[HSE12] SrNi2O6 (P-31m), on the lattice of SrPt2O6: calculated band gap = 0.0 eV
[GAM] triclinic MgCd2Zn2O5 (P1, no. 1): calculated band gap = 0.9 eV
[HSE06+D3] triclinic C6H16O14 (P-1, no. 2), under an applied pressure of 1 GPa: calculated band gap = 6.9 eV
[SCAN+rVV10] cubic PdF2 (Fm-3m, no. 225): calculated band gap = 0.0 eV
[hybrid DFT (HSE06)] W6Si3C2N (P2), +1% biaxial strain in the (001) plane: calculated band gap = 0.0 eV
[SCAN+rVV10] monoclinic SrCF (C2/m, no. 12), under biaxial strain of -4.5% in the (001) plane, other dimensions fixed: calculated band gap = 3.8 eV
[HSE12s] trigonal CaYLi2Sn2 (P-3m1, no. 164): calculated band gap = 0.0 eV
[r2SCANh] orthorhombic CdMg4S3Te2 (Imm2, no. 44): calculated band gap = 2.5 eV